Calculated properties

melonite (NiTe2) by RPBE (remark: without dispersion, so weakly bound layers or chains may lie too far apart) -> lattice constant a 3.923 Å, lattice constant c 5.501 Å [experiment: a = 3.869, c = 5.308 Å (melonite, cadmium iodide type)]
rock salt GaN with Lu on 16.7% of the cation sites, stress-free, one quasi-random Ga40Lu8N48 cell by r²SCAN+rVV10 (remark: not checked against measurements) -> lattice constant a 4.319 Å
layered hexagonal ZnO (constrained planar) with 25% of the cations replaced by Mg in complete columns along the c axis, supercell of Zn36Mg12O48, σij = 0 for all components by r2SCAN (remark: not checked against measurements) -> lattice constant a 3.447 Å, lattice constant c 4.361 Å
polar orthorhombic (Pca21) HfO2 with Yb on 18.8% of the cation sites and compensating vacancies on 4.69% of the O sites, 0 GPa, Hf26Yb6O61 quasirandom supercell, single configuration by HSE06 (remark: not checked against measurements; the polar phase is strongly distorted; a more distorted form of the stress-free polar phase is lower) -> lattice constant a 5.216 Å, lattice constant b 5.088 Å, lattice constant c 5.136 Å